HgAuSI (Pbcm) was studied in r²SCAN+rVV10, where its magnetic moment equals 0.00 Bohr magnetons per atom.

Mo2O5 (C2/c) was studied in r²SCAN+U, where its max. atomic moment equals 1.52 Bohr magnetons, its magnetization equals 0.00 T and its energy gain of the FM state over the most stable alternative spin configuration equals -4 meV per magnetic atom.

Within r²SCAN+rVV10, LiSnBr3 (R3c, No. 161) is found to have an average volume per atom of 28.7 Å³/atom.

KAuTe (Pmma, No. 51) was studied in r²SCAN+rVV10, where its calculated min. direct gap equals 0.91 eV.

Within r2SCAN meta-GGA, FeOs3 (P63/mmc, No. 194) is found to have a calculated density of 19.53 g/cc, a cohesive energy Ec of 7.13 eV/atom and a total density of states (TDOS) at EF of 0.655 per eV per atom.

GdS2 (P21/c) was studied in r²SCAN+rVV10, where its calculated density equals 5.99 g/cc, its decomposition energy (negative if stable) equals 1 meV per atom and its cohesive energy Ec equals 5.51 eV/atom. Measurements on GdS2 (phase not stated) find a density of 5.98 g/cm³ (x-ray).

Within r²SCAN+rVV10, RbCa2InBr6 (P21/m, No. 11) is found to have a calculated density of 3.94 g/cc, a decomposition energy (negative if stable) of 4 meV per atom and a cohesive energy Ec of 3.62 eV/atom.

Within GW (G0W0@r²SCAN), CsBaF3 (R3c) is found to have a calculated band gap of 9.40 eV.

Within DFT (PBE), Ni2FeSn (Fm-3m) is found to have a formation energy per atom of -0.05 eV/atom.

Within r2SCAN meta-GGA, AgClF4 (I4/mcm) is found to have a calculated density of 4.26 g/cc, a decomposition energy (negative if stable) of 104 meV per atom and a cohesive energy Ec of 2.14 eV/atom.

Within the RPA on formation and cohesion (on PBE's orbitals), WC-type VN is found to have an E_f (RPA) of -1.16 eV/atom and a cohesive energy E_coh from ACFDT-RPA of 6.12 eV/atom. Experimentally, VN (Fm-3m) has a formation enthalpy of -52 kcal/mol (298 K). Experimentally, VN (cubic, Fm-3m) has a cohesive energy of 6.24 eV per atom (atomization enthalpy at 298 K, thermochemical cycle).

Within r2SCAN meta-GGA, Ra2FeMoO6 (P63mc, No. 186) (remark: the magnetic order is undecided) is found to have a magnetic moment of 0.40 Bohr magnetons per atom.

Y2O3 (R-3, No. 148) was studied in HSE06 hybrid DFT, where its calculated band gap equals 5.73 eV. Experimentally, Y2O3 (Ia-3) has a band gap of 5.8 eV.

Within r²SCAN+U, MnSbO2F (Cc) is found to have a calculated min. direct gap of 2.91 eV.

Within r²SCAN+rVV10, CaCdSb2 (P21/m, No. 11) is found to have a calculated density of 6.04 g/cc, a decomposition energy (negative if stable) of 19 meV per atom, a cohesive energy Ec of 2.91 eV/atom and a total density of states (TDOS) at EF of 0.10 per eV per atom.

Within r2SCAN meta-GGA, Y2Pt3Zn (Pmc21, No. 26) is found to have a calculated density of 11.78 g/cc, a decomposition energy (negative if stable) of 46 meV per atom, a cohesive energy Ec of 5.57 eV/atom and a total density of states (TDOS) at EF of 0.50 per eV per atom.